Crystal & Space group & Case & Theory & Remark & Surface energy referenced to the bulk and molecular H$_{2}$ [J/m^2] \\
\hline
diamond cubic Si & Fd-3m & (001) surface, 12.2 Å film, hydrogen-capped & DFT-PBE & - & 0.469 \\
zincblende SiGe & F$\bar{4}$3m & (110) face, 3.9 Å film with H-terminated surfaces & DFT-PBEsol & - & 0.247 \\
hexagonal-diamond germanium & - & (10$\bar{1}$1) face, 17.1 Å film with H-terminated surfaces & PET-OMAD-S (machine-learned potential) & - & 0.343 \\
Ge$_{2}$Si & Imma & (100) face, 4.0 Å film with H-terminated surfaces & DFT (LDA) & doubtful: it includes the strain energy of another functional's geometry & 0.090 \\